{"compound": "MgCuAl", "space_group": "Imma", "method": "HISS", "cell volume per atom [Å³/atom]": 15.9}
{"compound": "Rb₄ZnP₂", "space_group": "R3̄m", "method": "DFT-PBEsol", "lowest ω_opt(Γ) (< 0 if imaginary) [cm^-1]": 39.38}
{"compound": "KCuS", "space_group": "Cmcm", "method": "AM05", "cell volume per atom [Å³/atom]": 31.4}
{"compound": "ScMoB₂", "space_group": "Amm2", "method": "SevenNet-l3i5 (machine-learned potential)", "G_VRH [GPa]": 105.6, "E_VRH [GPa]": 259.4, "VRH Poisson's ratio": 0.228, "longitudinal sound speed in the polycrystalline material [km/s]": 7.152, "transverse wave speed cT in a polycrystalline solid [km/s]": 4.244, "Debye temperature (elastic) [K]": 619.8}
{"compound": "NSe2", "space_group": "Im-3", "method": "r²SCAN+D3(BJ)", "volumetric mass density [g/cm^3]": 4.100, "average nearest-neighbour interatomic distance [angstrom]": 1.707, "cell length a [angstrom]": 9.419, "mean first-shell distance at the Se site [angstrom]": 1.707}
{"compound": "BaCuAs₂", "space_group": "Cmcm", "system": "-1.5% biaxial strain in the (001) plane", "method": "DFT-r2SCAN", "longest Cu bond length in the first coordination shell [angstrom]": 2.555, "out-of-plane strain normal to (001) [%]": 1.101}
{"compound": "LuGaCO", "space_group": "R3̄m", "method": "DFT-r2SCAN", "CBM effective mass [m_0]": 0.51}
{"compound": "Si₂Ge₃C", "space_group": "Imm2", "system": "at 20 GPa", "method": "DFT-r2SCAN", "density of states within about 0.2 eV of the Fermi energy [states/eV per atom]": 0.037}